First-principles data

r²SCAN run on hexagonal Zr2TaCu6 intermetallic (P6/mmm) finished: volume per atom = 14.4 Å^3/atom
r²SCAN run on orthorhombic La6In5Sn intermetallic (Cmmm) finished: volume per atom = 30.9 Å^3/atom
r²SCAN+rVV10 run on monoclinic Tl3Pu2TiSe6 (thallium plutonium titanium selenide) (C2/m) finished: volume per atom = 27.8 Å^3/atom
r²SCAN run on monoclinic Rh3SiB (P21/m) finished: volume per atom = 12.0 Å^3/atom